gas-phase reaction BiH2(NEt2) → BiH2 + NEt2; r2SCAN-D4//PBE0-D3(BJ) (remark: not checked against measurements); bond dissociation enthalpy at 298 K: 136.8 kJ/mol
bare W(110), bis(ethylcyclopentadienyl)ruthenium adsorbed on a full inhibitor layer of aniline (bound by aniline → C6H6N* + ½ H2; 2.0 per nm²), 1.48 nm² cell; r2SCAN+rVV10 (remark: not checked against measurements); molecular adsorption energy (negative if bound): -1.11 eV
Mo(110) whose terrace holds 3.6 I atoms per nm², etch step *MoI + *I → MoI2(g) (the Mo is an adatom, and takes I from the terrace), 1.12 nm² supercell; r2SCAN+rVV10 (remark: other bonds change too); Bader charge of the reacting I atom at the transition state: -0.47 e
amorphous oxide of In and Zn in the atomic ratio 1:1, O atom (bonded to 3 In and 1 Zn at 2.11 to 2.45 Å), pristine structure from quench run 2; r2SCAN with semicore states (remark: such values missed their lab check; a learned potential made the glass; the sign means little, as η is near 1); quadrupole coupling C_Q of ¹⁷O: 3.38 MHz
gas-phase reaction e + TaF5(OH2) → TaF4(OH2) + F⁺ + 2e; r2SCAN-D4//ωB97X-D3(BJ) (remark: not checked against measurements); thermochemical threshold energy at 0 K: 23.88 eV
gas-phase dissociative electron attachment e⁻ + SeMe(SMe) → SeMe + SMe⁻; r2SCAN-D4//ωB97X-D3(BJ) (remark: not checked against measurements); thermochemical threshold energy at 0 K: 0.64 eV
Si at the coincidence interface of Rh(111) with two sheets of graphene, one solute atom per 0.81 nm², matched at 13:16 surface cells, rotated by 13.9°, graphene strained by -1.6% and -1.6%; r2SCAN+rVV10 (remark: not checked against measurements; an idealized interface, with no sites tried inside the graphene; the host has moments that may be an artifact); free-surface segregation energy from a substitutional site in bulk Rh (negative if bound) (solute on the Rh fracture surface): -0.59 eV
Mo5Si3 [I4/mcm, no. 140], (100) surface, outer planes as cut: Mo2/Mo2/Si2/Mo2 at depths of 0.0/0.5/1.0/1.9 Å, axes: 9.7 × 9.7 × 4.9 Å; optB88-vdW//rev-vdW-DF2 (remark: not checked against measurements); work function: 4.40 eV
amorphous Si4O5N2, one CO molecule, at one cell's lowest site, centred 3.04 Å from the nearest atom of the undisturbed glass, closest contact C to O 2.93 Å; rev-vdW-DF2 on r2SCAN+rVV10 geometries (remark: not checked against measurements; a learned potential made the glass; for the intact gas, which may also react with the glass; a lower site may be missing); solution energy (from the free gas, negative if bound): -0.25 eV
the gas-phase dissociative ionization e⁻ + MoBr2(CO)4 → MoBr2(CO)3 + CO⁺ + 2 e⁻; B2GP-PLYP-D3(BJ)//ωB97X-D3(BJ) (remark: not checked against measurements; a ground state's spin is unsure); thermochemical threshold energy at 0 K: 15.00 eV
HCl-adsorbed aminated monoclinic HfO2(001) (1.9 HCl/nm² on a surface with 3.8 bridging NH2/nm² and 3.8 bridging OH/nm²), removal of one surface atom as H2O(g), 1.05 nm² supercell; HSE06//r2SCAN+rVV10 (remark: not checked against measurements; a rebuilt layer, which a real surface needn't reach; an upper bound; the starting surface has a lower form); removal energy (at the easiest site found, with any ligands taken from the surface): 1.90 eV
reaction Ru(tmm)(CO)3* + O* → Ru(tmm)(CO)2* + CO2* on Ru(0001) precovered with 5.0 O per nm², 1.59 nm² cell, tmm: trimethylenemethane; RPBE//rev-vdW-DF2 (remark: the clean surface's cell may differ in width; the clean surface's value is doubtful); energy of the transition state less that on the clean surface, both relative to the gas: 1.37 eV